DFT results

1. MnSiO3 (C2/c), (110) surface, ending in O over Mn: r2SCAN+U local magnetic moment of the topmost Mn atoms 4.02 μB
2. AgCu2PS4 (Pmn21, No. 31), vanadium-for-Cu substitution: r2SCAN with HSE06 band edges ZPL (h⁺ capture at q = 0) 1.48 eV, Franck–Condon shift for hole capture at charge 0 0.75 eV, average vibrational quantum for hole capture by a center of charge 0 17 meV, lower bound on the HR factor for hole capture at charge 0 43.7, classical hole capture barrier from the configuration coordinate diagram (initial charge 0) 0.17 eV, vertical emission energy for radiative hole capture by the 0 state 0.72 eV
3. BaAgP3O9 (P212121, No. 19), self-trapped hole (STH): DFT (r2SCAN) trapping energy 1.27 eV, E_t − E_v 2.58 eV, lattice deformation energy 1.31 eV, hopping energy barrier E_hop 0.50 eV
4. Co2As (Amm2), (131) surface, ending in CoAs over 3 Co: DFT (r2SCAN) vacuum work function 4.61 eV
5. heidornite (Na2Ca3B5O8(SO4)2(OH)2Cl), Li-for-Ca substitution, 4e site, x = 0, y = 0.39, z = 0.25, in the growth limit that most favours the defect: r2SCAN with HSE06 band edges (remark: further charges may be stable) formation energy (E_F = E_g/2) -0.03 eV
6. BaGeSi3O9 (P-6c2, No. 188), F-for-O substitution, Wyckoff position 12l (0.1, 0.43, 0.11): r2SCAN with HSE06 band edges ZPL (h⁺ capture at q = -1) 4.40 eV, Franck–Condon shift for hole capture at charge -1 2.87 eV, vertical emission energy for radiative hole capture by the -1 state 1.53 eV, FWHM at 300 K of the luminescence from hole capture by a centre of charge -1 1.02 eV
7. Rh2CuGa(111) (Fm-3m, No. 225), terminated by a half-occupied layer of Ga, with Rh beneath: DFT (r2SCAN) surface energy per unit area 2.32 J/m2
8. CsN3O4(100) (Pca21, No. 29), O-terminated, with Cs and N beneath: DFT (r2SCAN) out-of-plane displacement of outer oxygen atoms (positive away from the slab centre) -0.14 angstrom
9. Mg2GeS4 (Pnma), interstitial Ge, in the growth that favours it most: r2SCAN with HSE06 band edges (remark: further charges may be stable) formation energy at the VBM for charge state +4 -2.10 eV, formation energy at the VBM for charge state +3 -1.30 eV, formation energy at the VBM for charge state +2 -0.96 eV, formation energy at the VBM for charge state +1 1.27 eV, formation energy at the VBM for charge state 0 3.39 eV
10. Al2SnTe(110) (I-42d, No. 122), Al2SnTe-terminated, with Al2SnTe beneath: r2SCAN+rVV10 surface energy per unit area 0.68 J/m2
11. BaMgCoF6(112) (C2/c, No. 15), terminated by 4 F, with MgCo beneath, from the bulk band edges: hybrid DFT (HSE06) electron affinity 1.67 eV
12. AlTaO4 (I41md, No. 109), interstitial H, in the growth regime where the defect forms most readily: r2SCAN with HSE06 band edges formation energy (E_F = E_g/2) 0.36 eV